Calculated properties

At the PET-OMAD-S (machine-learned potential) level, Ag₂ClI (I4̄2d, tetragonal) shows an elastic stiffness c44 of 6.73 GPa, a maximum phonon frequency at Γ (simulation cell) of 186.3 cm^-1, a Poisson's ratio (Hill) of 0.446, a longitudinal acoustic velocity (polycrystalline average) of 2.736 km s⁻¹, a transverse elastic wave velocity in the polycrystal of 0.856 km s⁻¹ and an elastic Debye temperature θ_D of 94.00 K.

At the PET-OMat-S (machine-learned potential) level, MgNbPt₂ (P4/mmm, tetragonal) shows an elastic stiffness c44 of 108.8 GPa, a Poisson's ratio (Hill) of 0.272, a longitudinal acoustic velocity (polycrystalline average) of 4.564 km s⁻¹, a transverse elastic wave velocity in the polycrystal of 2.556 km s⁻¹ and an elastic Debye temperature θ_D of 335.0 K.

According to GGA-PBEsol, AgHg₂GaSe₄ (I4̄2m, tetragonal) has an elastic stiffness c44 of 22.96 GPa, a Poisson's ratio (Hill) of 0.367, a longitudinal acoustic velocity (polycrystalline average) of 3.328 km s⁻¹, a transverse elastic wave velocity in the polycrystal of 1.527 km s⁻¹ and an elastic Debye temperature θ_D of 171.7 K.

At the PET-OMat-S (machine-learned potential) level, CsMoTeO6 (P312) shows an elastic stiffness c44 of 11.90 GPa, a Poisson's ratio (Hill) of 0.352, a longitudinal acoustic velocity (polycrystalline average) of 3.889 km s⁻¹, a transverse elastic wave velocity in the polycrystal of 1.857 km s⁻¹ and an elastic Debye temperature θ_D of 233.7 K.

At the GGA-PBEsol level, GaAs (P4₂/mnm, tetragonal) shows an elastic stiffness c44 of 31.19 GPa, a Poisson's ratio (Hill) of 0.324, a Vickers hardness predicted by an empirical model of 3.895 GPa, a longitudinal acoustic velocity (polycrystalline average) of 4.482 km s⁻¹, a transverse elastic wave velocity in the polycrystal of 2.286 km s⁻¹ and an elastic Debye temperature θ_D of 263.2 K. In the lab, GaAs (F-43m) shows a Poisson's ratio of 0.24, a microindentation hardness of 7.5 GPa, a longitudinal speed of sound of 5.24 km/s and a transverse speed of sound of 3.35 km/s (300 K). In the lab, GaAs (cubic, F-43m) shows a Debye temperature of 344 K.

At the PET-MAD-S 1.6 (machine-learned potential) level, Ta₄NbSe₄ (I4/m, tetragonal) shows an elastic stiffness c44 of 86.02 GPa, a maximum phonon frequency at Γ (simulation cell) of 248.5 cm^-1, a mixing energy relative to Nb₅Se₄ and Ta₅Se₄ in the I4/m structure of 15.85 meV atom⁻¹, a Poisson's ratio (Hill) of 0.268, a longitudinal acoustic velocity (polycrystalline average) of 4.408 km s⁻¹ and a transverse elastic wave velocity in the polycrystal of 2.484 km s⁻¹.

According to SevenNet-0 (machine-learned potential), Al₂SiTe (I4̄2d, tetragonal) has an elastic stiffness c44 of 19.67 GPa, a Poisson's ratio (Hill) of 0.357, a longitudinal acoustic velocity (polycrystalline average) of 4.654 km s⁻¹, a transverse elastic wave velocity in the polycrystal of 2.193 km s⁻¹ and an elastic Debye temperature θ_D of 243.7 K.

At the PET-OMat-S (machine-learned potential) level, MgHg₂ZnSe₄ (I4̄2m, tetragonal) shows an elastic stiffness c44 of 24.80 GPa, a maximum phonon frequency at Γ (simulation cell) of 260.2 cm^-1, a mixing energy relative to Hg₃ZnSe₄ and Mg₃ZnSe₄ in the I4̄2m structure of 7.297 meV atom⁻¹, a Poisson's ratio (Hill) of 0.330, a longitudinal acoustic velocity (polycrystalline average) of 3.368 km s⁻¹ and a transverse elastic wave velocity in the polycrystal of 1.695 km s⁻¹.